Calculated properties

formula & case & functional & remark & ⁶⁹Ga principal hyperfine coupling constant (smallest in magnitude) [MHz] & gallium-69 hyperfine parameter along the principal axis of second-strongest coupling [MHz] & principal value of A(⁶⁹Ga) with the greatest magnitude [MHz] \\
\hline
wurtzite GaN & In–Mg complex (In$_\text{Ga}$–Mg$_\text{Ga}$), charge 0, spin 1/2, about C1 symmetry, nucleus: Ga with 4 N at 1.91 to 1.96 Å, 1.91 Å from the atom with the most spin, the 3rd highest in isotropic coupling's size of 3 such & HSE06 & may not be the lowest state of this charge; the cell is far too small for this state; sensitive to the k-mesh; the isotropic part lacks core polarization & -37.3 & -37.7 & -38.7 \\